r2SCAN+rVV10 run on P4/mmm FePd(001) on F-43m GaP(100), fit 2 finished: minimum interfacial distance = 2.17 Å, interface dipole = -1.47 eV